Calculated properties

[HSE06 hybrid DFT] HfZrO4 in Pc, Rh substitutional on Hf, overall spin moment 1 μB when the defect charge is -2, 0 μB when it is -3, metastable arrangement when it is -3 (remark: a lower electronic state was found; one vibration describes it poorly; the host also self-traps holes; such values missed their lab check): emission width at 0 K (hole capture at charge -3) = 0.49 eV
[HSE06 on r2SCAN+rVV10 geometries] wurtzite AlN with Ca on 8.33% of the cation sites and Ti on 8.33% of the cation sites, (0001) film at -2% biaxial strain, one quasi-random Al40Ca4Ti4N48 cell, lowest unconstrained path found for polarization reversal in 48 formula units: calculated band gap (at the transition state) = 3.03 eV
[TASK on r2SCAN+rVV10 geometries] short-circuited W(110)/Hf0.5Zr0.5O2(001)/W(110) capacitor with a polar Pca2_1 film, 8 cation planes thick, ordered alloy, bcc W strained to fit the film, abrupt single-domain model, polarization counted from cubic fluorite, with 1/6 O removed for each outermost cation at its top interface, at the top electrode (remark: the same calculation in r2SCAN+rVV10 missed its lab check; includes any change in the interface's bonding): change in the electron barrier on polarization switching (pointing away from the electrode minus toward it) = -0.42 eV
[rev-vdW-DF2] CH3OH* → CH3O* + H* on Rh(111) precovered with 11.9 F/nm², slab area 1.01 × 10⁻¹⁴ cm² per cell (remark: this method missed its lab check on clean surfaces' barriers): activation barrier from the adsorbed reactant = 2.09 eV, reverse activation barrier from the separately adsorbed products = 0.69 eV, energy of the transition state relative to the gas-phase reactant = 0.65 eV, energy of the transition state less that on the clean surface, both relative to the gas = 0.49 eV
[r2SCAN on r2SCAN+rVV10 geometries] amorphous InGaZnO4, reaction Zn-O + H2 → Zn-H + H-O of one molecule with one Zn-O bond, at one 1.97 Å bond picked for a low transition state, with the attacked Zn bonded to 4 O, and the leaving O to 2 Zn and 2 In at angles of 84°, 113° and 166° to the bond (remark: the same calculation in r2SCAN+rVV10 missed its lab check on reaction energies; a learned potential made the glass; other bonds change too; the search is unsure in glasses with a metal; reducing the cations instead may be far more favourable): reaction energy (from the free gas and the empty glass, negative if favourable) = 0.34 eV
[r2SCAN meta-GGA] Ti substituting for Sc at the coincidence interface of Al3Sc(111) with Ti-terminated TiN(111), one impurity atom per 0.87 nm², near-coincidence match of 1:4 surface cells, in-plane rotation 0°, misfit accommodated by straining TiN -3.4% and -3.4% (remark: this method missed its lab check; an idealized interface, with no sites tried inside the TiN; the conductor would break within itself first): Rice-Wang change in the work of separation per solute atom (negative if embrittling) (solute on the Al3Sc fracture surface) = 0.07 eV, change in the work of separation per area (solute on the Al3Sc fracture surface) = 0.01 J/m²
[r2SCAN meta-GGA] a-InGaZnO (In:Ga:Zn = 2:3:1), Ga atom (bonded to 4 O; 3.60 Å from the defect) at interstitial H (charge +1; as a hydroxyl; nearest metals Ga at 2.4 Å, Ga at 2.6 Å, In at 2.7 Å, Ga at 2.8 Å and Ga at 3.0 Å) (remark: not checked against measurements; a learned potential made the glass; without the cell's charged background, about 0.2 eV higher per unit of positive charge; with the core hole its sign may differ): initial-state Ga 1s binding-energy shift (relative to its element's mean in the defect-free film) = 0.06 eV, initial-state Ga 1s binding-energy shift (relative to the same atom without the defect) = -0.04 eV
[ωB97X-D3(BJ)] the transition state of the gas-phase ligand exchange TiH2F2 + SiH4 → TiH3F + SiH3F, singlet path: Si-F distance (forming bond) = 1.84 Å, Si-F Mayer bond order (forming bond) = 0.56
[RPBE//rev-vdW-DF2] the reaction CH3NC(CH3)O* + O* → CH3C(O)NCH2* + OH* on Cu(111) (remark: not checked against measurements): reaction energy (each species adsorbed separately) = 0.45 eV
[r2SCAN+rVV10] bare a-Al2O3, O atom (bonded to H and C, and to Al of the surface) of intact adsorbed acetylacetone (enol), adsorption density 0.90 nm⁻² (remark: one small patch, and a learned potential made the glass; at best metastable, as a reacted form is lower): bond length O-H = 0.97 Å, bond length O-C = 1.50 Å, bond length O-Al (to the surface) = 2.01 Å, height above the adsorbate-free surface's top heavy atom = 1.0 Å
[r2SCAN on r2SCAN+rVV10 geometries] bare bixbyite Y2O3(111), O atom (in CHO2; bonded to C, and to Y of the surface) of reacted HCOOH (split into CHO2 (on Y) and H (on O)), coverage 0.52 per nm² (remark: other products may be lower; less sure, as electrons probably drifted into a level that the hole pulls down): Bader charge of O (with the core hole, counting its charge) = -0.72 e, adsorbate's gain of Bader electrons with the core hole (which overstates the charge transfer) = 0.19
[rev-vdW-DF2] a single Pb adatom on Si(111), with one F on each top Si atom (remark: the same calculation in r2SCAN+rVV10 missed its lab check on metal adatoms; the adatom is metastable, as it's lower once it enters or rearranges the surface; an idealized termination): adsorption energy from the free atom (negative if bound) = -1.234 eV
[PBEsol ΔSCF on r2SCAN+rVV10 geometries] clean (110) surface of molybdenum, C atom (in C5H5Co; bonded to H, 2 C and Co; one of 5 alike) of the adsorbed product of the step CoCp2 → Co(C5H5)* + C5H5*, adsorption density 0.89 nm⁻² (remark: not checked against measurements; the product may have lower forms): core-level C 1s binding-energy shift (relative to C bonded to 4 H in gaseous CH4, after adding the adsorbate-free surface's work function) = -1.49 eV
[RPBE on r2SCAN geometries] orthorhombic Ni2Si in Pnma, Na substitutional on Si (remark: not checked against measurements): solution energy (against bulk Na and bulk Si) = 2.94 eV
[HSE06 hybrid DFT] ZrSiO4 in I41/amd, Al on Si's site next to P on Si's site, charge +1, spin 1/2, about Cs symmetry, nucleus: O with 1 Si at 1.63 Å and 2 Zr at 2.12 to 2.31 Å, 2.79 Å from the atom with the most spin, mean of 2 alike: principal ¹⁷O hyperfine value (smallest in size) = 0.23 MHz, principal ¹⁷O hyperfine value (middle in size) = 0.38 MHz, principal ¹⁷O hyperfine value (largest in size) = -17.1 MHz, core-polarization part of the isotropic ¹⁷O hyperfine coupling = 4.61 MHz
[ωB97M-V/C-PCM//B3LYP-D4] Si–O bond breaking by H2F3⁻(aq) in the Si(OH)3-OB(OH)2 cluster model of borosilicate glass, 3 added explicit waters, c(etchant) = 1 mol/L, along the associative path (remark: this method missed its lab check): Gibbs energy of the reactant complex relative to the separated reactants (25 °C) = 9.2 kJ/mol, Gibbs energy of the first transition state relative to the separated reactants (Si-F forms, 25 °C) = 34.6 kJ/mol, Gibbs energy of the intermediate relative to the separated reactants (adduct, 25 °C) = 17.4 kJ/mol, Gibbs energy of the second transition state relative to the separated reactants (Si-O breaks and 2 H transfers, 25 °C) = 40.5 kJ/mol, Gibbs energy of the product complex relative to the separated reactants (25 °C) = -7.7 kJ/mol